Computed values

Compound, Symmetry, Case, Functional, Remark, Result
B2 TiZn, Pm-3m, started as Pmma, PBE, -, DOS within ~0.4 eV of E_F 0.761 states/eV per atom; shear modulus (VRH average) 50.97 GPa; polycrystalline Young's modulus (Hill) 133.2 GPa; elastic stiffness constant C11 138.9 GPa; elastic stiffness constant C12 103.0 GPa; elastic stiffness constant C44 99.33 GPa
orthorhombic InBN2, "Amm2, orthorhombic", -, rev-vdW-DF2, doubtful, directionally averaged hole effective mass (harmonic mean) 0.277 mₑ
rhombohedral Li2Au, "R3m, rhombohedral", -, PBE, -, density 6.742 g/cc; avg. NN distance r_NN 2.692 angstrom; a 2.995 angstrom; unit cell dimension c 20.05 angstrom; average Au-site bond length (12 nearest neighbors) 2.844 angstrom
CuMgS2, C2/m, -, PET-OMAD-S (machine-learned potential), -, mean atomic volume 17.0 Å^3/atom
monoclinic ordered Ga0.25Sc0.75N, "C2/m, monoclinic", -, PBE, -, electron effective mass m* 0.33 mₑ
hexagonal NaMgP, "P6_3mc, hexagonal", -, LDA, without LO-TO splitting, highest-frequency Γ mode without LO–TO splitting 374 cm-1
B2 NiGa, Pm-3m, "-3% biaxial strain in the (110) plane, other dimensions held", revTPSS, -, DOS within ~0.2 eV of E_F 0.391 states/eV per atom; Fermi-surface average of v_F 7.717 10⁵ m/s; E(ε) − E(0) 32.03 meV per atom; mean biaxial stress (tension positive) -15.39 GPa
orthorhombic SnO, "Pmn2_1, orthorhombic", (010) in-plane biaxial strain of -1.2%, rVV10, -, E(ε) − E(0) 1.284 meV per atom; mean biaxial stress (tension positive) -0.894 GPa
cubic WOs2Al, "Fm-3m, cubic", -, PET-OMat-S (machine-learned potential), -, mean atomic volume 14.7 Å^3/atom
tetragonal ordered AlP0.4As0.4Sb0.2, "I-4m2, tetragonal", -, MACE-MPA-0 (machine-learned potential), -, shear modulus (VRH average) 36.53 GPa; polycrystalline Young's modulus (Hill) 95.21 GPa; elastic stiffness constant C11 135.8 GPa; elastic stiffness constant C12 42.11 GPa; elastic stiffness constant C13 64.82 GPa; elastic stiffness constant C33 110.9 GPa
Sn2PbSi5, P-42m, -, PBEsol, -, mean atomic volume 25.5 Å^3/atom
monoclinic ordered InP0.5As0.5, "Pm, monoclinic", "ordered, space group Pm, 56% unlike pairs", GFN1-xTB (tight binding), -, relative energy vs. the Pm ordering with 44% heteroatomic pairs -3.215 meV per atom